Calculated properties

With transition-state theory on rev-vdW-DF2//r2SCAN+rVV10, we obtain for the reaction [C4H9S]* + Hf(NMe2)4 → NMe2* + [C4H9S]Hf(NMe2)3 (Hf(NMe2)4 = tetrakis(dimethylamido)hafnium) at a full inhibitor layer of butanethiol (bound by BuSH → C4H9S* + ½ H2; 5.0 per nm²), less one molecule per cell, on Mo(110), with half a layer of O in threefold hollows (2×1) (1.82 nm² cell, gas at 10 Pa) (remark: not checked against measurements; a higher saddle may lie on the way; an inhibitor lifts off the surface, over an unknown barrier; from a constrained structure, not a true saddle; the reference layer relaxed to a lower form; the separated products may be too high; with estimated vibrations) a log10 of the site-normalised net rate (s⁻¹) at 150 °C, parallel reactions not considered of -40.8, a log10 of the site-normalised net rate (s⁻¹) at 250 °C, parallel reactions not considered of -34.4 and a log10 of the site-normalised net rate (s⁻¹) at 350 °C, parallel reactions not considered of -30.1.